DFT results

Ga₂Au₂Sr (P4/nmm); revTPSS (remark: doubtful: it includes the strain energy of another functional's geometry); ΔE_f: -0.56 eV atom⁻¹
TlY₂RbSe₄ (P-6m2); SG4; average volume per atom: 28.6 Å³ per atom
Ag3Zn (Fm-3m); rMGGAC; DOS near E_F (about ±0.2 eV): 0.269 states/eV per atom; mean Fermi velocity ⟨v_F⟩: 13.79 10⁵ m/s
TiZrHf₂O₈ (C2/m), (001) in-plane biaxial strain of +1.5%, no out-of-plane cell relaxation; GAM (remark: doubtful); average electron effective mass: 1.32 m_e